With PBE, we obtain for MgMoPt (F-43m) (wavelength: 633, thickness: 10) a chroma C* of 19, a share of sunlight that a flat surface absorbs of 37 %, a share of daylight that a film 10 nm thick passes of 25 % and a width of the hyperbolic range of photon energy of 0.00 eV.
With PBEsol, we obtain for Y2PtAu (Fm-3m) (wavelength: 633, thickness: 10) a chroma C* of 8, a share of sunlight that a flat surface absorbs of 40 %, a share of daylight that a film 10 nm thick passes of 53 % and a width of the hyperbolic range of photon energy of 0.00 eV.
Calculations on SrTl2Pb (P4/mmm) (wavelength: 532, thickness: 10) with PBEsol yield a chroma C* of 4, a share of sunlight that a flat surface absorbs of 19 %, a transmittance of daylight through a film 10 nm thick of 29 %, a width of the hyperbolic range of photon energy of 0.00 eV and a contrast of the reflectance between polarisations at 532 nm of 1 points.
With PBEsol, we obtain for Mg3HfPd4 (Im-3m) (wavelength: 633, thickness: 10) a chroma C* of 5, a share of sunlight that a flat surface absorbs of 35 %, a transmittance of daylight through a film 10 nm thick of 34 %, a width of the hyperbolic range of photon energy of 0.00 eV, a contrast of the reflectance between polarisations at 633 nm of 0 points and a mean absorption of a small sphere in water from 400 to 700 nm of 22.9 μm² per μm³.
With r2SCAN, we obtain for NbNi2Ir (Pmmn) (wavelength: 633, thickness: 10) a chroma C* of 3, a share of sunlight that a flat surface absorbs of 38 %, a share of daylight that a film 10 nm thick passes of 11 % and a width of the hyperbolic range of photon energy of 0.00 eV.
Calculations on Ca2Cd5Si (P4/mmm) (wavelength: 532, thickness: 10) with PBEsol yield a chroma C* of 1, a share of sunlight that a flat surface absorbs of 20 %, a transmittance of daylight through a film 10 nm thick of 30 %, a width of the hyperbolic range of photon energy of 0.00 eV and a contrast of the reflectance between polarisations at 532 nm of 9 points.
Calculations on CaCdIn6 (Fm-3m) (wavelength: 532, thickness: 10) with PBEsol yield a chroma C* of 4, a share of sunlight that a flat surface absorbs of 13 %, a transmittance of daylight through a film 10 nm thick of 21 %, a width of the hyperbolic range of photon energy of 0.00 eV and a contrast of the reflectance between polarisations at 532 nm of 0 points.
Calculations on Sr2Mg3Ag (R-3m) (wavelength: 300, thickness: 10) with PBE yield a chroma C* of 16, a share of sunlight that a flat surface absorbs of 23 %, a share of daylight that a film 10 nm thick passes of 52 % and a width of the hyperbolic range of photon energy of 0.00 eV.
With r2SCAN, we obtain for YPd2Ga3 (P6/mmm) (wavelength: 633, thickness: 10) a chroma C* of 9, a share of sunlight that a flat surface absorbs of 39 %, a transmittance of daylight through a film 10 nm thick of 29 %, a width of the hyperbolic range of photon energy of 0.00 eV, a contrast of the reflectance between polarisations at 633 nm of 0 points and a mean absorption of a small sphere in water from 400 to 700 nm of 20.8 μm² per μm³.
Calculations on Mg5HgGa3Al (R3m) (wavelength: 800, thickness: 10) with PBE yield a chroma C* of 5, a share of sunlight that a flat surface absorbs of 14 %, a transmittance of daylight through a film 10 nm thick of 17 %, a width of the hyperbolic range of photon energy of 0.00 eV and a contrast of the reflectance between polarisations at 800 nm of 0 points.
With r2SCAN, we obtain for Mo3SiP2 (P-6m2) (wavelength: 633, thickness: 10) a chroma C* of 3, a share of sunlight that a flat surface absorbs of 51 %, a transmittance of daylight through a film 10 nm thick of 29 %, a width of the hyperbolic range of photon energy of 0.00 eV and a contrast of the reflectance between polarisations at 633 nm of 9 points.
With PBEsol, we obtain for AgTeSe (P-3m1) (wavelength: 633, thickness: 10) a chroma C* of 1, a share of sunlight that a flat surface absorbs of 19 %, a transmittance of daylight through a film 10 nm thick of 20 %, a width of the hyperbolic range of photon energy of 0.00 eV, a contrast of the reflectance between polarisations at 633 nm of 1 points and a mean absorption of a small sphere in water from 400 to 700 nm of 10.9 μm² per μm³.
With r2SCAN, we obtain for ThAlSiC2 (P3m1) (wavelength: 633, thickness: 10) a chroma C* of 7, a share of sunlight that a flat surface absorbs of 45 %, a transmittance of daylight through a film 10 nm thick of 23 %, a width of the hyperbolic range of photon energy of 0.00 eV and a contrast of the reflectance between polarisations at 633 nm of 4 points.
Calculations on CaPtAl6 (P4/mmm) (wavelength: 633, thickness: 10) with PBE yield a chroma C* of 1, a share of sunlight that a flat surface absorbs of 37 %, a transmittance of daylight through a film 10 nm thick of 17 %, a width of the hyperbolic range of photon energy of 0.00 eV and a contrast of the reflectance between polarisations at 633 nm of 4 points.